Calculated properties

Within optB86b-vdW on r2SCAN geometries, Y diffusing by the vacancy mechanism in Al3Ni2 in #164 (substitutional on the Al site, paired with V_Al) (remark: the same calculation in r2SCAN missed its lab check) is found to have a diffusion activation energy at constant vacancy concentration of 0.38 eV. Y diffusing by the vacancy mechanism in titanium diboride in #191 (substitutional on the Ti site, paired with V_Ti) was studied in optB86b-vdW on r2SCAN geometries (remark: the same calculation in r2SCAN missed its lab check; may not be converged with the cell's size), where its diffusion activation energy at constant vacancy concentration equals 5.86 eV. Y migration by the vacancy mechanism in CoSi2 in Fm-3m (on Co's site, paired with a vacancy of Co) was studied in r2SCAN (remark: this method missed its lab check), where its diffusion activation energy at constant vacancy concentration equals 1.25 eV. Within r2SCAN, Ir diffusing by the vacancy mechanism in titanium monocarbide in #225 (substitutional on the C site, paired with V_C) (remark: this method missed its lab check) is found to have a diffusion activation energy at constant vacancy concentration of 2.04 eV. Within RPBE on r2SCAN geometries, vanadium diffusing by the vacancy mechanism in AlOs in #221 (V substituting for Os together with an Os vacancy as the initial state, whose lowest-energy solute-vacancy complex places V on an Al site) (remark: the same calculation in r2SCAN missed its lab check; an upper bound) is found to have a diffusion activation energy at constant vacancy concentration of 2.20 eV. Within optB86b-vdW on r2SCAN geometries, Y diffusing by the vacancy mechanism in Al3Ru2 in #139 (substitutional on the Al site, paired with V_Al) (remark: the same calculation in r2SCAN missed its lab check; an upper bound) is found to have a diffusion activation energy at constant vacancy concentration of 1.27 eV. Within PBEsol on r2SCAN geometries, Ni diffusing by the vacancy mechanism in titanium monosilicide in #62 (replacing silicon, paired with a silicon vacancy, with b < c < a) (remark: the same calculation in r2SCAN missed its lab check; an upper bound) is found to have a diffusion activation energy at constant vacancy concentration of 2.67 eV. Within RPBE on r2SCAN geometries, Co diffusing by the vacancy mechanism in rhodium aluminide in #221 (substitutional on the Al site, paired with V_Al) (remark: the same calculation in r2SCAN missed its lab check) is found to have a diffusion activation energy at constant vacancy concentration of 2.38 eV. Hf diffusing by the vacancy mechanism in titanium silicocarbide in #194 (substitutional on the Si site, paired with V_Si) was studied in RPBE on r2SCAN geometries (remark: the same calculation in r2SCAN missed its lab check), where its diffusion activation energy at constant vacancy concentration equals 1.05 eV. Pt diffusing by the vacancy mechanism in purple gold in #225 (from substitutional Pt on the Al sublattice plus an Al vacancy, the most stable pair having Pt on an Au site) was studied in PBEsol on r2SCAN geometries (remark: the same calculation in r2SCAN missed its lab check), where its diffusion activation energy at constant vacancy concentration equals 0.73 eV. Pd migration by the vacancy mechanism in WSi2 in I4/mmm (on Si's site, paired with a vacancy of Si) was studied in PBEsol on r2SCAN geometries (remark: the same calculation in r2SCAN missed its lab check; may not be converged with the cell's size), where its diffusion activation energy at constant vacancy concentration equals 0.79 eV. Within RPBE on r2SCAN geometries, Os diffusing by the vacancy mechanism in hafnium monocarbide in #225 (substitutional on the C site, paired with V_C) (remark: the same calculation in r2SCAN missed its lab check) is found to have a diffusion activation energy at constant vacancy concentration of 1.91 eV. Within optB86b-vdW on r2SCAN geometries, K diffusing by the vacancy mechanism in dimolybdenum carbide in #60 (on the Mo site, paired with a V_Mo, axes a < c < b) (remark: the same calculation in r2SCAN missed its lab check) is found to have a diffusion activation energy at constant vacancy concentration of 2.15 eV. Within r2SCAN, Cd diffusing by the vacancy mechanism in TiRu in #221 (substitutional on the Ti site, paired with V_Ti) (remark: this method missed its lab check; may not be converged with the cell's size; an upper bound) is found to have a diffusion activation energy at constant vacancy concentration of 2.76 eV. Be diffusing by the vacancy mechanism in tantalum mononitride in #187 (substitutional on the Ta site, paired with V_Ta) was studied in RPBE on r2SCAN geometries (remark: the same calculation in r2SCAN missed its lab check; a structure wasn't relaxed in its final electronic state), where its diffusion activation energy at constant vacancy concentration equals 1.41 eV. Within optB86b-vdW on r2SCAN geometries, Os diffusing by the vacancy mechanism in titanium disilicide in #70 (occupying the Ti lattice site, associated with a missing Ti atom, lattice constants in the order c > b > a) (remark: the same calculation in r2SCAN missed its lab check) is found to have a diffusion activation energy at constant vacancy concentration of 3.91 eV.